MACE-MPA-0 (machine-learned potential) run on CuInGaO4 [Imma, orthorhombic] finished: shear modulus (Hill average) = 45.97 GPa, Young's modulus (Hill average) = 122.6 GPa
hybrid DFT (HSE06) run on SnSi3 [P-4m2, tetragonal] finished: calculated band gap = 0.71 eV
DFT (r2SCAN) run on Mn2PdZn [P4/mmm, tetragonal] (remark: not the ground state) finished: density of states within about 0.2 eV of the Fermi level = 0.442 states/eV per atom, mean Fermi velocity = 6.532 10⁵ m/s, spin polarisation near the Fermi level = -30.45 %, largest spin moment on one atom = 3.980 μB
DFT (PBEsol) run on In3AuP4 [Pmmm, orthorhombic] finished: density of states within about 0.2 eV of the Fermi level = 0.365 states/eV per atom